compound, symmetry, system, functional, E(ε) − E(0) [meV per atom], mean in-plane stress σ∥ (positive = tensile) [GPa]
Ga3P2As, "P3m1, #156", -1.5% biaxial strain in the (0001) plane, MACE-MPA-0+D3(BJ) (machine-learned potential), 5.172, -2.661